DFT results

## cubic KBaP in F-43m
DFT (PBEsol) results
mean atomic volume: 35.8 Å³/atom

## tetragonal ScTi4Tl5 in P4/mmm
PET-OMat-S (machine-learned potential) results
elastic constant C44: 53.59 GPa
Poisson's ratio (Hill): 0.287
polycrystalline P-wave velocity: 3.608 km/s
vt (polycrystal): 1.971 km/s
Debye temperature ΘD from the average sound velocity: 238.1 K